Simulation summary

At the PBE level, Co substituting for Fe in Fe in I4/mmm (1 in 32) shows a ΔE_sub of 0.17 eV.
At the LDA level, a freestanding sheet of MoV2O8 in Cm (2-layer) (remark: doubtful) shows an electron affinity of 7.89 eV.
At the PET-MAD-S 1.6 (machine-learned potential) level, Cd3MgS2Se2 in Cm shows an enthalpy of formation of -0.98 eV/atom.
At the LDA level, TaSiC2 in P63mc shows a density of electronic states g(E) within roughly 0.4 eV on either side of the Fermi level of 0.354 states/eV per atom.
At the r²SCAN level, BP (boron phosphide) in P6_3/mmc shows a calculated electronic gap between occupied and empty levels of 0.041 eV.
At the r²SCAN level, the neutral point defect V(Sn) (next to 3 Ge and 1 Si) in Sn2SiGe7 in Cm (calculated in a cell of 30 atoms) shows a density of electronic states g(E) within roughly 0.4 eV on either side of the Fermi level of 0.210 states/eV per atom.
According to PBE+D3(BJ), a freestanding sheet of ZrTe2 (zirconium ditelluride) in P-3m1 (2-layer) has a density of electronic states g(E) within roughly 0.2 eV on either side of the Fermi level of 0.318 states/eV per atom.
According to PBE, the point defect N(C) (next to 3 Nb and 1 Si) in NbSiC2 in R3m (site fraction 1/14) has a density of electronic states g(E) within roughly 0.4 eV on either side of the Fermi level of 0.419 states/eV per atom.